Formula	Space group	Case	Functional	Remark	Result
V3SrO7	#62	600 K	r2SCAN+U	-	median speed (heat carriers along the best direction) 2.3 km/s; median lifetime (heat carriers along the best direction) 2.2 ps
ordered Sr0.5Ca0.5As	#189	free holes	r2SCAN + SOC	The undoped crystal's own electrons and holes change the coefficient by 10 μV/K or more up to 10¹⁸ per cm³ at 300 K, up to 10¹⁹ at 600 K and up to 10²⁰ at 900 K, and the second set's often at heavier doping and lower temperature too. Those values, of which some even have their sign reversed, hang on the gap, and on giving electrons and holes the same relaxation time. r2SCAN usually makes a gap too narrow. HSE06 gives these bands a gap of 0.57 eV	highest power factor over relaxation time (with a coefficient of at least 100 microvolt per K, 300 K) 3.1 ×10¹⁰ W/(m K² s); highest power factor over relaxation time (with a coefficient of at least 100 microvolt per K, 600 K) 13 ×10¹⁰ W/(m K² s)
Ni3Rb2S4	#69	300 K	r2SCAN	-	lattice thermal conductivity within one 100 nm grain (a) 3.8 W/(m K); lattice thermal conductivity within one 100 nm grain (b) 3.4 W/(m K); lattice thermal conductivity within one 100 nm grain (c) 0.44 W/(m K)
NdNaSe2	#166	-	r2SCAN and r2SCAN+rVV10	-	highest polar longitudinal frequency 218 cm-1
Ga2Ca3As4	#58	free holes	HSE06 + SOC	-	Seebeck coefficient at 900 K (doping 1e+18 per cm³) 440 μV/K; Seebeck coefficient at 900 K (doping 1e+19 per cm³) 342 μV/K; Seebeck coefficient at 900 K (doping 1e+20 per cm³) 179 μV/K; Seebeck coefficient at 900 K (doping 1e+21 per cm³) 83 μV/K
beta-GaNaO2	-	-	r2SCAN	-	largest Pockels coefficient 0.86 pm/V; largest n3r 4.23 pm/V; largest n3r over the permittivity along the field 0.63 pm/V
Os	#194	-	PBEsol + SOC	-	phonon energy below which half of the resistivity at 77 K lies 19 meV
VO5As	#14	300 K	r2SCAN+rVV10	-	lattice thermal conductivity 7.1 W/(m K); isotopically pure lattice thermal conductivity 7.1 W/(m K); lattice thermal conductivity in 100 nm grains 5.1 W/(m K); lattice thermal diffusivity 2.9 mm²/s; isochoric heat capacity 2.46 MJ/(m³ K); heat capacity weighted anharmonic linewidth percent of frequency 1.5